DFT results

## melt-quenched amorphous tin indium zinc gallium oxide (In/(Sn+In+Zn+Ga) = 0.22, Zn/(Sn+In+Zn+Ga) = 0.11, Ga/(Sn+In+Zn+Ga) = 0.1)
r²SCAN+rVV10 results
remark: a learned potential made the glass; this method failed its lab check; its conductivities tend to be low
Allen-Feldman thermal conductivity (600 K): 0.937 W/(m K)

## melt-quenched amorphous Ge-Se-S (39 at.% Se and 21 at.% S, balance Ge)
r²SCAN+rVV10 results
remark: a learned potential made the glass; this method failed its lab check; its conductivities tend to be low
Allen-Feldman thermal conductivity (100 K): 0.158 W/(m K)
Allen-Feldman thermal conductivity (150 K): 0.171 W/(m K)
Allen-Feldman thermal conductivity (200 K): 0.177 W/(m K)
Allen-Feldman thermal conductivity (250 K): 0.180 W/(m K)
Allen-Feldman thermal conductivity (400 K): 0.184 W/(m K)
Allen-Feldman thermal conductivity (500 K): 0.185 W/(m K)

## amorphous Ga26Ge12Se62
r²SCAN+rVV10 results
remark: a learned potential made the glass; this method failed its lab check; its conductivities tend to be low
Allen-Feldman thermal conductivity (100 K): 0.164 W/(m K)
Allen-Feldman thermal conductivity (150 K): 0.179 W/(m K)
Allen-Feldman thermal conductivity (200 K): 0.186 W/(m K)
Allen-Feldman thermal conductivity (250 K): 0.190 W/(m K)
Allen-Feldman thermal conductivity (400 K): 0.194 W/(m K)
Allen-Feldman thermal conductivity (500 K): 0.195 W/(m K)

## melt-quenched amorphous silicon lanthanum titanium boron oxide (La/(Si+La+Ti+B) = 0.3, Ti/(Si+La+Ti+B) = 0.1, B/(Si+La+Ti+B) = 0.05)
r²SCAN+rVV10 results
remark: a learned potential made the glass; this method failed its lab check; its conductivities tend to be low
Allen-Feldman thermal conductivity (100 K): 0.361 W/(m K)
Allen-Feldman thermal conductivity (150 K): 0.475 W/(m K)
Allen-Feldman thermal conductivity (200 K): 0.554 W/(m K)
Allen-Feldman thermal conductivity (250 K): 0.610 W/(m K)
Allen-Feldman thermal conductivity (400 K): 0.711 W/(m K)
Allen-Feldman thermal conductivity (500 K): 0.748 W/(m K)